Li₄Ba₂AsP₃ (Amm2, orthorhombic) was studied in DFT-PBEsol, where its G_VRH equals 40.69 GPa, its Hill-averaged Young's modulus equals 94.43 GPa, its highest Γ-point phonon frequency of the simulation cell equals 407.4 1/cm, its energy of mixing ΔE_mix (reference states: Li₂BaAs₂ and Li₂BaP₂, both in space group I4/mmm) equals 4.791 meV/atom, its νH equals 0.160 and its longitudinal sound velocity vl (polycrystalline) equals 5.083 km/s.

Within DFT-HSE06, Cs₂ZnSnTe₂Se₂ (C2, monoclinic) is found to have a G_VRH of 8.32 GPa, a Hill-averaged Young's modulus of 21.33 GPa, an energy of mixing ΔE_mix (reference states: Cs₂ZnSnTe₄ and Cs₂ZnSnSe₄, both in space group I-42m) of 12.82 meV/atom, a νH of 0.282, a longitudinal sound velocity vl (polycrystalline) of 2.369 km/s and a shear sound speed (polycrystalline) of 1.306 km/s.

Measurements on CoB (Pnma) find a Debye temperature of 696 K (calorimetric, low-temperature specific heat). CoB (Pnma) was studied in PET-OMat-S (machine-learned potential), where its G_VRH equals 151.7 GPa, its Hill-averaged Young's modulus equals 388.4 GPa, its νH equals 0.280, its longitudinal sound velocity vl (polycrystalline) equals 8.161 km/s, its shear sound speed (polycrystalline) equals 4.512 km/s and its Debye characteristic temperature from elastic data equals 755.7 K.

Within MACE-MPA-0 (machine-learned potential), MgLaSn (P4/nmm, tetragonal) is found to have a G_VRH of 21.70 GPa, a Hill-averaged Young's modulus of 57.05 GPa, an elastic stiffness constant C11 of 85.83 GPa, an elastic stiffness constant C12 of 32.47 GPa, an elastic stiffness constant C13 of 38.66 GPa and an elastic stiffness constant C33 of 71.16 GPa.

ordered Hf₁.₅Ti₂.₅Ru (P1, triclinic) was studied in PET-MAD-S 1.6 (machine-learned potential), where its G_VRH equals 61.13 GPa, its Hill-averaged Young's modulus equals 158.6 GPa, its highest Γ-point phonon frequency of the simulation cell equals 273.3 1/cm, its energy of mixing ΔE_mix (reference states: Ti₄Ru and Hf₄Ru, both in space group I4/m) equals 24.44 meV/atom, its νH equals 0.297 and its longitudinal sound velocity vl (polycrystalline) equals 4.795 km/s.

Within PET-MAD-S 1.6 (machine-learned potential), Y₃Sn₂Ge₂ (Cmcm, orthorhombic) is found to have a G_VRH of 39.21 GPa, a Hill-averaged Young's modulus of 97.63 GPa, a highest Γ-point phonon frequency of the simulation cell of 199.7 1/cm, an energy of mixing ΔE_mix (reference states: Y₃Ge₄ and Y₃Sn₄, both in space group Cmcm) of 5.329 meV/atom, a νH of 0.245 and a longitudinal sound velocity vl (polycrystalline) of 4.317 km/s.

Within MACE-MPA-0 (machine-learned potential), Ni5Co2Cu4 (Cm) is found to have a G_VRH of 77.62 GPa, a Hill-averaged Young's modulus of 202.4 GPa, a highest Γ-point phonon frequency of the simulation cell of 245.5 1/cm, an energy of mixing ΔE_mix (reference states: Ni₅Cu₆ and Ni₅Co₆, both in space group C2/m) of 46.76 meV/atom, a νH of 0.304 and a longitudinal sound velocity vl (polycrystalline) of 5.572 km/s.

Within PET-OMat-S (machine-learned potential), SrAu₄In (F-43m, cubic) is found to have a G_VRH of 14.55 GPa, a Hill-averaged Young's modulus of 41.12 GPa, an elastic stiffness constant C11 of 91.51 GPa, an elastic stiffness constant C12 of 72.42 GPa, an elastic stiffness constant C44 of 19.31 GPa and a νH of 0.413.

Within DFT-PBEsol, Al2Si2S5O (Cm) is found to have a G_VRH of 47.90 GPa, a Hill-averaged Young's modulus of 119.7 GPa, a highest Γ-point phonon frequency of the simulation cell of 730.5 1/cm, an energy of mixing ΔE_mix (reference states: AlSiO₃ and AlSiS₃, both in space group P-31m) of 61.98 meV/atom, a νH of 0.250 and a longitudinal sound velocity vl (polycrystalline) of 7.239 km/s.

V₅CrPd₂ (P-4m2, tetragonal) was studied in SevenNet-0 (machine-learned potential), where its G_VRH equals 27.42 GPa, its Hill-averaged Young's modulus equals 78.65 GPa, its highest Γ-point phonon frequency of the simulation cell equals 220.4 1/cm, its energy of mixing ΔE_mix (reference states: V₃Pd and Cr₃Pd, both in space group Pm-3n) equals -30.49 meV/atom, its νH equals 0.434 and its longitudinal sound velocity vl (polycrystalline) equals 5.474 km/s.

Ti₇VCN₇ (R3m, rhombohedral) was studied in PET-MAD-S 1.6 (machine-learned potential), where its G_VRH equals 158.2 GPa, its Hill-averaged Young's modulus equals 394.9 GPa, its elastic stiffness constant C11 equals 460.6 GPa, its elastic stiffness constant C12 equals 149.4 GPa, its elastic stiffness constant C13 equals 175.2 GPa and its elastic stiffness constant C33 equals 430.4 GPa.

Y₂Cu₈Al₃Ga (P-4m2, tetragonal) was studied in SevenNet-l3i5 (machine-learned potential), where its G_VRH equals 34.75 GPa, its Hill-averaged Young's modulus equals 94.36 GPa, its highest Γ-point phonon frequency of the simulation cell equals 466.1 1/cm, its energy of mixing ΔE_mix (reference states: YCu₄Al₂ and YCu₄Ga₂, both in space group I4/mmm) equals -5.015 meV/atom, its νH equals 0.358 and its longitudinal sound velocity vl (polycrystalline) equals 4.878 km/s.

Within DFT-r2SCAN, Sr₄O₃ (P-43m, cubic) is found to have a G_VRH of 13.89 GPa, a Hill-averaged Young's modulus of 37.73 GPa, an elastic stiffness constant C11 of 53.04 GPa, an elastic stiffness constant C12 of 40.20 GPa, an elastic stiffness constant C44 of 23.12 GPa and a νH of 0.359.

Within MACE-MPA-0 (machine-learned potential), La₂Ru₂Ga (C2/c, monoclinic) is found to have a G_VRH of 21.43 GPa, a Hill-averaged Young's modulus of 59.39 GPa, a highest Γ-point phonon frequency of the simulation cell of 196.1 1/cm, a νH of 0.386, a longitudinal sound velocity vl (polycrystalline) of 3.733 km/s and a shear sound speed (polycrystalline) of 1.610 km/s.

Within SevenNet-0 (machine-learned potential), BaSr₂LaIn₄ (I4/mmm, tetragonal) is found to have a G_VRH of 8.93 GPa, a Hill-averaged Young's modulus of 24.32 GPa, a highest Γ-point phonon frequency of the simulation cell of 95.39 1/cm, an energy of mixing ΔE_mix (reference states: Sr₃LaIn₄ and Ba₃LaIn₄, both in space group P4/mmm) of 3.720 meV/atom, a νH of 0.361 and a longitudinal sound velocity vl (polycrystalline) of 2.729 km/s.

Within PET-MAD-S 1.6 (machine-learned potential), Sr3YPd4 (Cm) is found to have a G_VRH of 18.84 GPa, a Hill-averaged Young's modulus of 50.18 GPa, a highest Γ-point phonon frequency of the simulation cell of 154.3 1/cm, an energy of mixing ΔE_mix (reference states: YPd and SrPd, both in space group Cmcm) of 31.35 meV/atom, a νH of 0.332 and a longitudinal sound velocity vl (polycrystalline) of 3.454 km/s.

Within MACE-MPA-0 (machine-learned potential), Ga2AlNAs2 (Cm) is found to have a G_VRH of 32.19 GPa, a Hill-averaged Young's modulus of 83.31 GPa, a νH of 0.294, a longitudinal sound velocity vl (polycrystalline) of 4.780 km/s, a shear sound speed (polycrystalline) of 2.581 km/s and a Debye characteristic temperature from elastic data of 321.9 K.

Within PET-OMat-S (machine-learned potential), V₉W₂ (C2/m, monoclinic) is found to have a G_VRH of 28.53 GPa, a Hill-averaged Young's modulus of 81.44 GPa, a highest Γ-point phonon frequency of the simulation cell of 258.9 1/cm, a νH of 0.427, a longitudinal sound velocity vl (polycrystalline) of 5.005 km/s and a shear sound speed (polycrystalline) of 1.785 km/s.

Within SevenNet-0 (machine-learned potential), GdAgSi (P-62m, hexagonal) is found to have a G_VRH of 32.34 GPa, a Hill-averaged Young's modulus of 86.19 GPa, an elastic stiffness constant C11 of 119.5 GPa, an elastic stiffness constant C12 of 61.56 GPa, an elastic stiffness constant C13 of 69.24 GPa and an elastic stiffness constant C33 of 136.4 GPa.

Cd₅HgS₅Se (Pm, monoclinic) was studied in PET-OMAD-S (machine-learned potential), where its G_VRH equals 15.93 GPa, its Hill-averaged Young's modulus equals 43.80 GPa, its highest Γ-point phonon frequency of the simulation cell equals 289.3 1/cm, its energy of mixing ΔE_mix (reference states: Cd₆S₅Se and Hg₆S₅Se, both in space group R3m) equals -0.804 meV/atom, its νH equals 0.375 and its longitudinal sound velocity vl (polycrystalline) equals 3.817 km/s.

ordered Ta₀.₅Nb₀.₅N (P-3m1, trigonal) was studied in SevenNet-l3i5 (machine-learned potential), where its G_VRH equals 172.2 GPa, its Hill-averaged Young's modulus equals 438.4 GPa, its elastic stiffness constant C11 equals 525.8 GPa, its elastic stiffness constant C12 equals 247.6 GPa, its elastic stiffness constant C13 equals 143.7 GPa and its elastic stiffness constant C33 equals 787.3 GPa.

CoNi2Ga6 (P-3m1) was studied in MACE-MPA-0 (machine-learned potential), where its G_VRH equals 32.90 GPa, its Hill-averaged Young's modulus equals 88.64 GPa, its elastic stiffness constant C11 equals 143.0 GPa, its elastic stiffness constant C12 equals 74.31 GPa, its elastic stiffness constant C13 equals 71.15 GPa and its elastic stiffness constant C33 equals 150.8 GPa.

Zr₂WSi₂ (P4/mbm, tetragonal) was studied in PET-OMAD-S (machine-learned potential), where its G_VRH equals 94.68 GPa, its Hill-averaged Young's modulus equals 237.9 GPa, its elastic stiffness constant C11 equals 286.9 GPa, its elastic stiffness constant C12 equals 136.7 GPa, its elastic stiffness constant C13 equals 106.4 GPa and its elastic stiffness constant C33 equals 215.8 GPa.

Cr₈Co (I4/mmm, tetragonal) was studied in MEAM (force field), where its G_VRH equals 103.8 GPa, its Hill-averaged Young's modulus equals 262.9 GPa, its elastic stiffness constant C11 equals 294.6 GPa, its elastic stiffness constant C12 equals 128.8 GPa, its elastic stiffness constant C13 equals 124.7 GPa and its elastic stiffness constant C33 equals 346.0 GPa.

Within PET-OMAD-S (machine-learned potential), HfTa₂C₂ (Immm, orthorhombic) is found to have a G_VRH of 142.0 GPa, a Hill-averaged Young's modulus of 350.0 GPa, a νH of 0.233, a longitudinal sound velocity vl (polycrystalline) of 5.400 km/s, a shear sound speed (polycrystalline) of 3.188 km/s and a Debye characteristic temperature from elastic data of 442.5 K.

Within PET-OMAD-S (machine-learned potential), BaZn₂AsSb (P4/nmm, tetragonal) is found to have a G_VRH of 20.98 GPa, a Hill-averaged Young's modulus of 55.76 GPa, an elastic stiffness constant C11 of 76.16 GPa, an elastic stiffness constant C12 of 55.51 GPa, an elastic stiffness constant C13 of 34.16 GPa and an elastic stiffness constant C33 of 90.10 GPa.

Within MACE-MPA-0 (machine-learned potential), HfTi₂Co₂Li₃ (Ama2, orthorhombic) is found to have a G_VRH of 18.07 GPa, a Hill-averaged Young's modulus of 49.72 GPa, a highest Γ-point phonon frequency of the simulation cell of 412.5 1/cm, an energy of mixing ΔE_mix (reference states: Hf₃Co₂Li₃ and Ti₃Co₂Li₃, both in space group P-62m) of 3.744 meV/atom, a νH of 0.376 and a longitudinal sound velocity vl (polycrystalline) of 4.077 km/s.

LaPdSi₂ (Cmcm, orthorhombic) was studied in PET-OMat-S (machine-learned potential), where its G_VRH equals 49.80 GPa, its Hill-averaged Young's modulus equals 128.2 GPa, its highest Γ-point phonon frequency of the simulation cell equals 350.9 1/cm, its νH equals 0.287, its longitudinal sound velocity vl (polycrystalline) equals 5.142 km/s and its shear sound speed (polycrystalline) equals 2.809 km/s.

Within PET-MAD-S 1.6 (machine-learned potential), Ba₈AuIn₂ (C2/m, monoclinic) is found to have a G_VRH of 9.13 GPa, a Hill-averaged Young's modulus of 23.33 GPa, a νH of 0.278, a longitudinal sound velocity vl (polycrystalline) of 2.376 km/s, a shear sound speed (polycrystalline) of 1.318 km/s and a Debye characteristic temperature from elastic data of 124.0 K.

Within EAM (force field), Ta₃W₃Mo (R3m, rhombohedral) is found to have a G_VRH of 108.5 GPa, a Hill-averaged Young's modulus of 284.4 GPa, an elastic stiffness constant C11 of 401.6 GPa, an elastic stiffness constant C12 of 178.8 GPa, an elastic stiffness constant C13 of 169.3 GPa and an elastic stiffness constant C33 of 411.2 GPa.

Hf₃Rh₂PdGaAl₂ (Amm2, orthorhombic) was studied in PET-MAD-S 1.6 (machine-learned potential), where its G_VRH equals 67.05 GPa, its Hill-averaged Young's modulus equals 175.5 GPa, its νH equals 0.308, its longitudinal sound velocity vl (polycrystalline) equals 4.763 km/s, its shear sound speed (polycrystalline) equals 2.507 km/s and its Debye characteristic temperature from elastic data equals 325.9 K.

Within PET-OMat-S (machine-learned potential), Ti5Ru6Al (Immm) is found to have a G_VRH of 102.3 GPa, a Hill-averaged Young's modulus of 262.8 GPa, a νH of 0.284, a longitudinal sound velocity vl (polycrystalline) of 6.369 km/s, a shear sound speed (polycrystalline) of 3.498 km/s and a Debye characteristic temperature from elastic data of 476.7 K.